Computed values

Q: What does ωB97X-D3(BJ) give for an intermediate of the gas-phase abstraction Ta(CH3)3Cl2 + SiH3 → Ta(CH3)3Cl + SiH3Cl (doublet, with both the old and the new bonds)?
A: The r(Ta–Cl) of the scissile bond is 2.54 Å, the Ta-Cl MBO (bond broken on reaction) is 0.57, the Si–Cl distance (bond formed in the reaction) is 2.33 Å and the Si-Cl Mayer bond order (bond formed by the reaction) is 0.61.

Q: What does ωB97X-D3(BJ) give for the post-reaction complex for the gas-phase ligand metathesis TaCl5 + AlI3 → TaCl4I + AlClI2 (singlet)?
A: The r(Ta–Cl) of the scissile bond is 2.57 Å, the Ta-Cl MBO (bond broken on reaction) is 0.54, the r(Al–I) of the scissile bond is 4.06 Å, the Al-I MBO (bond broken on reaction) is 0.00, the Ta–I distance (bond formed in the reaction) is 2.64 Å and the Ta-I Mayer bond order (bond formed by the reaction) is 1.34.

Task: estimate the ωB97X-D3(BJ) result for the transition state of the gas-phase protolysis TaCl5 + H2O2 → Ta(OOH)Cl4 + HCl (singlet path).
Answer: breaking tantalum–chlorine bond distance 2.69 Å, MBO(Ta–Cl) for the breaking bond 0.48, breaking hydrogen–oxygen bond distance 1.40 Å, MBO(H–O) for the breaking bond 0.23, r(Ta–O) for the bond being formed 2.04 Å and MBO(Ta···O) for the bond being formed 0.84

Q: What does ωB97X-D3(BJ) give for the abstraction reaction TaCl5 + CH3 → TaCl4 + CH3Cl in the gas phase?
A: The r(Ta–Cl) of the reacting bond in the first reactant is 2.27 Å, the Mayer bond index for the Ta-Cl bond that reacts in the first reactant is 1.22 and the q(Ta) (Hirshfeld, reactant 1) is 0.61 e.